r2SCAN+rVV10 gives TiN(111), with a full layer of O in the places of the next N, after adsorbing 3.2 F per nm² (lateral cell area of 0.93 nm²) (remark: a rebuilt layer, which a real surface needn't reach) a work function of 5.88 eV and a change in work function from the unmodified surface of 0.25 eV.

PBEsol on rescaled r2SCAN geometries predicts that a substrate-free layer, 1.18 nm thick, parallel to the (111) plane of cubic Al<sub>3</sub>Sc in Pm-3m (5-atomic-layer-thick film) (remark: this method missed its lab check on elements' work functions) has a work function of 4.30 eV.